monoclinic Bi$_{2}$InS$_{4}$Cl in C2/m, lead replacing bismuth (Pb$_{Bi}$), 1/6 substitution by RS-DDH (remark: doubtful: the moment doesn't fit the electron count, so bands are partly filled on this k-mesh) => computed widest gap near the Fermi level 1.875 eV, computed gap between filled and empty levels 0.000 eV, net spin moment of the cell 0.750 μB, largest spin moment on one atom 0.116 μB
zinc-blende GaAs in F$\bar{4}$3m, vanadium replacing gallium, 1/16 substitution by evGW0@r2SCAN => computed widest gap near the Fermi level 0.982 eV, computed gap between filled and empty levels 0.982 eV [lab value: undoped GaAs (F-43m): band gap = 1.42 eV (298 K, direct)]
cubic YGaF$_{6}$ in Fm$\bar{3}$m, neutral missing fluorine atom (v$_{F}$), 32 atoms per supercell by HISS => computed widest gap near the Fermi level 5.717 eV, computed gap between filled and empty levels 2.448 eV, net spin moment of the cell 1 μB, largest spin moment on one atom 0.164 μB
trigonal Zr$_{2}$SnPtSe$_{8}$ in P3m1 by HSE06+D3(BJ) => computed widest gap near the Fermi level 0.501 eV, computed gap between filled and empty levels 0.501 eV
HgZnTe2 in Pna21 by HSE06 => computed widest gap near the Fermi level 1.012 eV, computed gap between filled and empty levels 1.012 eV
Sr3Sc2O5Te in P4/mmm, P substituting for O (4-fold site), 5% P by HSE06 => computed widest gap near the Fermi level 2.187 eV, computed gap between filled and empty levels 0.714 eV, net spin moment of the cell 1 μB, largest spin moment on one atom 0.463 μB
Ag2InAlTe4 in I-4 by optB88-vdW => computed widest gap near the Fermi level 0.550 eV, computed gap between filled and empty levels 0.550 eV
orthorhombic HHgOF in P2$_{1}$2$_{1}$2$_{1}$, cadmium replacing mercury (Cd$_{Hg}$), 1/8 substitution by HSE06+D3(BJ) => computed widest gap near the Fermi level 2.910 eV, computed gap between filled and empty levels 2.910 eV
monoclinic CaBiS$_{2}$Cl in C2/m, antimony replacing bismuth (Sb$_{Bi}$), 1/6 substitution by r2SCAN+D4 => computed widest gap near the Fermi level 2.240 eV, computed gap between filled and empty levels 2.240 eV
scheelite-type ZrGeO$_{4}$, nickel replacing germanium (Ni$_{Ge}$), 1/4 substitution by N12 => computed widest gap near the Fermi level 2.747 eV, computed gap between filled and empty levels 0.451 eV
orthorhombic ordered Hg$_{0.8}$Zn$_{0.2}$Se$_{0.4}$Te$_{0.6}$ in Imm2, neutral interstitial selenium (Se$_{i}$), 30 atoms per supercell by HSEsol => computed widest gap near the Fermi level 0.246 eV, computed gap between filled and empty levels 0.246 eV
monoclinic ordered Hg$_{0.375}$Zn$_{0.625}$S$_{0.125}$Se$_{0.875}$ in Pm by HSE06 => computed widest gap near the Fermi level 1.194 eV, computed gap between filled and empty levels 1.194 eV
InPO4 in I41/amd, Ge substituting for In, 1 in 6 by HSE06 (remark: doubtful) => computed widest gap near the Fermi level 1.196 eV [lab value: undoped InPO4 (orthorhombic, Cmcm): band gap = 4.5 eV]
Pb6SnPTe6 in P1, far pair by HSE06 => computed widest gap near the Fermi level 0.787 eV, computed gap between filled and empty levels 0.000 eV
ZrS$_{2}$Br$_{2}$, chlorine replacing bromine (Cl$_{Br}$) in a sheet, 3.57% Cl-doped by WC => computed widest gap near the Fermi level 1.494 eV, computed gap between filled and empty levels 1.494 eV
tetragonal Fr$_{2}$MnCl$_{4}$ in I4/mmm, neutral missing chlorine atom (v$_{Cl}$) (next to 1 Mn), 28 atoms per supercell by GGA-PBEsol => computed widest gap near the Fermi level 2.117 eV, computed gap between filled and empty levels 0.000 eV
triclinic AgC$_{2}$N$_{2}$H$_{4}$S in P$\bar{1}$, neutral missing hydrogen atom (v$_{H}$) (site 1 of 4), 60 atoms per supercell by MGGAC => computed widest gap near the Fermi level 2.637 eV, computed gap between filled and empty levels 1.013 eV
monoclinic ordered In$_{0.875}$Al$_{0.125}$P$_{0.5}$As$_{0.5}$ in Pm, neutral missing indium atom (v$_{In}$) (site 5 of 7), 32 atoms per supercell by r2SCAN-L => computed widest gap near the Fermi level 0.494 eV, computed gap between filled and empty levels 0.000 eV
monoclinic ordered MoSe$_{1.25}$Te$_{0.75}$ in Cm, sulfur replacing selenium (S$_{Se}$) (site 1 of 5), 5% S-doped by r2SCAN+D3(BJ) => computed widest gap near the Fermi level 0.820 eV, computed gap between filled and empty levels 0.820 eV
LaInF6 in Fm-3m, O substituting for F, 1 in 24 by GGA-PBEsol => computed widest gap near the Fermi level 4.582 eV, computed gap between filled and empty levels 0.000 eV
trigonal SnGe$_{2}$Te$_{3}$ in P3m1, neutral missing germanium atom (v$_{Ge}$) (site 1 of 2), 24 atoms per supercell by HSE06 => computed widest gap near the Fermi level 0.461 eV, computed gap between filled and empty levels 0.000 eV
Ga4Al4P5As3 in Pmm2, neutral P-on-Ga antisite (site 2 of 4), 32-atom cell by HSE06 (remark: doubtful) => computed widest gap near the Fermi level 0.784 eV, net spin moment of the cell 0.000 μB
orthorhombic CsRbPdS$_{2}$ in Imm2 by HSE06 => computed widest gap near the Fermi level 2.202 eV, computed gap between filled and empty levels 2.202 eV
MgSiO$_{3}$ post-perovskite, tantalum replacing magnesium (Ta$_{Mg}$), 1/12 substitution by DD-r2SCANH => computed widest gap near the Fermi level 5.076 eV, computed gap between filled and empty levels 3.409 eV, net spin moment of the cell 1 μB, largest spin moment on one atom 0.541 μB [lab value: undoped MgSiO3 (enstatite, Pbca): band gap = 8.8 eV (300 K, normal-incidence specular reflectance)]
KCuH2 in C2/m, Ag substituting for Cu, 1 in 8 by HSE06 => computed widest gap near the Fermi level 2.188 eV, computed gap between filled and empty levels 2.188 eV
cubic Sr$_{6}$TiO$_{8}$ in Fm$\bar{3}$m, barium replacing strontium (Ba$_{Sr}$), 1/12 substitution by DD-r2SCANH => computed widest gap near the Fermi level 5.541 eV, computed gap between filled and empty levels 5.541 eV
rhombohedral TlSnCl$_{3}$ in R$\bar{3}$, neutral missing thallium atom (v$_{Tl}$), 30 atoms per supercell by rVV10 => computed widest gap near the Fermi level 2.700 eV, computed gap between filled and empty levels 0.070 eV
NaRa2O6At in Fm-3m, neutral O vacancy, 30-atom cell by HSE06 (remark: doubtful) => computed widest gap near the Fermi level 1.223 eV
monoclinic Ga$_{4}$Al$_{4}$N$_{7}$P in Pm by PBEsol0 (remark: doubtful) => computed widest gap near the Fermi level 1.363 eV
cinnabar CdTe in P3121, Ni substituting for Cd, 8.33% Ni by HISS => computed widest gap near the Fermi level 1.234 eV, computed gap between filled and empty levels 1.234 eV [lab value: undoped CdTe (F-43m): band gap = 1.45 eV (bulk)]
rhombohedral ordered In$_{0.8}$Al$_{0.2}$N in R3m, selenium replacing nitrogen (Se$_{N}$) (site 5 of 5), 1/15 substitution by HSE06 => computed widest gap near the Fermi level 0.588 eV, computed gap between filled and empty levels 0.000 eV
tetragonal ordered Sr$_{0.5}$Ca$_{0.5}$TiO$_{3}$ in I$\bar{4}$2m by GW (G₀W₀@PBEsol) => computed widest gap near the Fermi level 3.866 eV, computed gap between filled and empty levels 3.866 eV